Calculated properties

r2SCAN+rVV10 predicts that Ni₃P₂S₈ (space group P-3m1, no. 164) has a stiffness coefficient c11 of 39.3 GPa, a stiffness coefficient c12 of 13.2 GPa, a stiffness coefficient c13 of 18.6 GPa, a stiffness coefficient c33 of 29.1 GPa, a stiffness coefficient c44 of 18.6 GPa and a stiffness coefficient c14 of 2.7 GPa. r2SCAN+rVV10 predicts that AgC2N2H4S (space group P-1) has a splitting of the top two valence bands of 0.20 eV. r2SCAN+rVV10 predicts that C₁₁H₁₀N₂O₄ (space group P-1, no. 2) has a stiffness coefficient c45 of 2.0 GPa, a stiffness coefficient c46 of 0.6 GPa and a stiffness coefficient c56 of 0.3 GPa. DFT (r2SCAN) gives BaTiSi2O7 (space group C2) a number of 2p electrons per oxygen atom in filled states of 5.1 and a band center ε_2p − E_VBM of occupied O states of -2.66 eV. DFT (r2SCAN) predicts that Pd₅NiSc₂ (space group Pbam, no. 55) has a Ni NQCC (absolute value) of 18.3 MHz and a highest NQR transition frequency for Ni of 9.36 MHz. DFT (r2SCAN) gives YbHg2 (space group P6/mmm) an interband ε_2 at 3 eV of 5.6 and an interband ε_2 at 5 eV of 4.7. r2SCAN+rVV10 predicts that Bi₅Au₂Sr₄ (space group P2/m, no. 10) has a V/N of 31.1 Å3/atom. r2SCAN with spin–orbit coupling predicts that ordered MnTe₀.₅Se₁.₅ (space group P-3m1, no. 164) has a MAE per unit volume of 3.52 MJ/m³, a MCA energy of 1.5 meV per magnetic atom, a μ₀H_a of 16 T, a magnetic hardness parameter κ of 3.92, an upper bound on (BH)_max of 57 kJ/m³ and a magnetization due to electron spin of 0.54 T. r2SCAN+rVV10 gives Sn₇Te₁₀ (space group R-3m, no. 166) a R(450 nm) of 52 %, a R(550 nm) of 47 %, a R(633 nm) of 44 % and a R(650 nm) of 45 %. DFT (r2SCAN) gives Ba2Pt6ZnGe (space group C2/m) a V/N of 21.9 Å3/atom. DFT (r2SCAN) gives Sc4Cu2AgZn (space group R-3m) a bulk modulus B of 90 GPa. DFT (r2SCAN) predicts that La2CuAsS5 (space group Cmc21) has a calculated smallest direct gap of 1.27 eV.